Calculated properties

Compound & Symmetry & System & Functional & Result \\
\hline
Hf2Sb3 & P4/nmm & start: r²SCAN & G0W0 from r2SCAN & excited-electron lifetime at 2 eV from one-shot GW 10.0 fs; hot-electron inelastic mean free path at 2 eV calculated with G0W0 3.2 nm; G0W0 quasiparticle lifetime of holes 2 eV below the Fermi level 9.9 fs; hole λ$_{inel}$ (2 eV, G₀W₀) 3.5 nm; hot-electron inelastic mean free path at 5 eV calculated with G0W0 0.7 nm \\
MgAl2SiAs4 & I-42m & temperature: 300 & Boltzmann equation in r2SCAN & average κ$_{L}$ (r2SCAN, 300 K) 36.9 W/(m·K); worst-direction phonon thermal conductivity k$_{ph}$ at 300 K (Boltzmann transport, r2SCAN) 36.66 W/(m·K); max-to-min anisotropy ratio of the phonon thermal conductivity at 300 K from r²SCAN BTE calculations 1.02; average relative linewidth ⟨Γ/ω⟩ at 300 K from the r2SCAN phonon Boltzmann equation 0.42 %; Wigner coherence term as a fraction of the total lattice thermal conductivity at 300 K (r2SCAN, Boltzmann transport) 0.21 % \\